First-principles data

formula; space group; method; result
melilite Sr2CoSi2O7; -; r2SCAN+U; mh (∥ ab) 14 m₀
CsRbSe; Pnma; r2SCAN+rVV10; "b-axis hole effective mass 1.5 m₀; a-axis hole effective mass 3.4 m₀; c-axis hole effective mass 3.5 m₀"
GdBiO4; C2/c; r²SCAN; "hole eff. mass (20° from c) 2.9 m₀; effective hole mass along a direction tilted 20° from the normal to the b–c plane 4.5 m₀; b-axis hole effective mass 5.3 m₀"
C18H30N4S2; P-1; r2SCAN+rVV10; "hole eff. mass (6° from [1−10]) 1.7 m₀; hole eff. mass (17° from [110]) 17 m₀"
BaSrGa4O8; Imm2; r²SCAN; "a-axis hole effective mass 3.7 m₀; c-axis hole effective mass 6.8 m₀; b-axis hole effective mass 11 m₀"
COSCl2; P2_1/c; r2SCAN+rVV10; "hole eff. mass (3° from [101]) 6.8 m₀; hole eff. mass (8° from [10−1]) 11 m₀; b-axis hole effective mass 38 m₀"
RbCuMgTe2; Cmme; r2SCAN+rVV10; "b-axis hole effective mass 1.5 m₀; a-axis hole effective mass 1.9 m₀; c-axis hole effective mass 1.9 m₀"
LiBiMnF6; P-31c; r2SCAN+U; mh (∥ ab) 5.2 m₀
Na2In2S3; C2/m; r²SCAN; "effective mass of holes at 4° to the ab-plane normal 0.31 m₀; b-axis hole effective mass 3.2 m₀; effective mass of holes at 4° to the a-axis 3.3 m₀"
C8H10CdClN5O2S2; P2_1; r2SCAN+rVV10; "b-axis hole effective mass 3.4 m₀; hole eff. mass (15° from c) 6.2 m₀; effective hole mass along a direction tilted 15° from the normal to the b–c plane 20 m₀"
CaLaCrVO6; Pc; r2SCAN+U; "hole effective mass perpendicular to the bc plane 17 m₀; b-axis hole effective mass 18 m₀; c-axis hole effective mass 19 m₀"
Al2(SeO3)3; P63/m; r²SCAN; "mh (∥ ab) 8.1 m₀; c-axis hole effective mass 19 m₀"
PdSn(BO3)2; P-1; r²SCAN; "effective mass of holes at 15° to the b-axis 5.0 m₀; hole eff. mass (18° from [1−10]) 10 m₀"
BaCa2S3; P-3m1; r2SCAN+rVV10; "mh (∥ ab) 0.98 m₀; c-axis hole effective mass 0.68 m₀"
Bi2Sn6Se9; Cmcm; r2SCAN+rVV10; "a-axis hole effective mass 0.19 m₀; b-axis hole effective mass 0.35 m₀; c-axis hole effective mass 0.88 m₀"
BaYTe2F; P4/mmm; r2SCAN+rVV10; "mh (∥ ab) 0.68 m₀; c-axis hole effective mass 0.24 m₀"
LiLa2TcO6; P2_1/c; r²SCAN; "b-axis hole effective mass 3.9 m₀; effective mass of holes at 8° to the a-axis 4.3 m₀; effective mass of holes at 8° to the ab-plane normal 25 m₀"
Pr3ReO8; P21/c; r²SCAN; "c-axis hole effective mass 6.1 m₀; hole effective mass perpendicular to the bc plane 9.6 m₀; b-axis hole effective mass 9.8 m₀"
NaLiCaCl4; Imma; r2SCAN+rVV10; "a-axis hole effective mass 0.88 m₀; c-axis hole effective mass 7.5 m₀"
RbLiCoCl4; P2_1/m; r2SCAN+U+rVV10; "b-axis hole effective mass 1.3 m₀; hole eff. mass (4° from c) 39 m₀"
Li6MnFe2O6; C2/m; r2SCAN+U; b-axis hole effective mass 3.2 m₀
Cr2SeSBr2; Pmm2; r2SCAN+rVV10; "b-axis hole effective mass 0.24 m₀; a-axis hole effective mass 2.8 m₀; c-axis hole effective mass 8.4 m₀"
Cu2CdCl4; P-42m; r²SCAN; "mh (∥ ab) 2.9 m₀; c-axis hole effective mass 9.6 m₀"
Hg3GeS2F6; C2/m; r²SCAN; "hole eff. mass (4° from c) 1.5 m₀; effective hole mass along a direction tilted 4° from the normal to the b–c plane 4.0 m₀; b-axis hole effective mass 5.9 m₀"
C4H4AgN3O2; Pca2_1; r2SCAN+rVV10; "a-axis hole effective mass 13 m₀; b-axis hole effective mass 28 m₀"
C6S4I4; P-1; r2SCAN+rVV10; a-axis hole effective mass 1.1 m₀
Mn2IBrCl2; R3m; r2SCAN+U+rVV10; mh (∥ ab) 0.80 m₀
ZnScInS4; Imma; r²SCAN; "a-axis hole effective mass 0.33 m₀; c-axis hole effective mass 1.5 m₀; b-axis hole effective mass 3.6 m₀"
CaBeSbH; P3m1; r²SCAN; "mh (∥ ab) 0.30 m₀; c-axis hole effective mass 1.2 m₀"
RbInAl2Br8; R-3; r2SCAN+rVV10; "mh (∥ ab) 2.7 m₀; c-axis hole effective mass 26 m₀"
Ag4HfTe4; I-42m; r2SCAN+rVV10; "mh (∥ ab) 0.87 m₀; c-axis hole effective mass 3.8 m₀"
KTl2VF6; P2_1/c; r2SCAN+U; "effective mass of holes at 12° to the a-axis 10 m₀; effective mass of holes at 12° to the ab-plane normal 36 m₀"